{"compound": "an O vacancy near the interface of amorphous Al2O3 on amorphous InGaZnO4", "system": "5.1 Å into the amorphous Al2O3 from interface 2, at a site bonded to 3 Al", "method": "r2SCAN", "remark": "one site in one model; one charge is only metastable; the same calculation in HSE06 missed its lab check", "transition level above valence band of amorphous InGaZnO4 (+1/0) [eV]": 2.29}
{"compound": "oxygen interstitial close to the amorphous SiO2/amorphous InGaZnO4 interface", "system": "1.1 Å from interface 2 in a-InGaZnO4, bonded to 3 In for q = +2 and to 1 Ga + 2 Zn for q = -2", "method": "HSE06", "remark": "one site in one model; a metastable level; the glass itself may hold the carrier; the defect moves or rebonds away from this site; this method missed its lab check", "transition level above valence band of amorphous InGaZnO4 (0/-1) [eV]": 2.05, "transition level below conduction band of amorphous InGaZnO4 (0/-1) [eV]": 0.57, "transition level above valence band of amorphous SiO2 (0/-1) [eV]": 3.21, "transition level below conduction band of amorphous SiO2 (0/-1) [eV]": 4.26}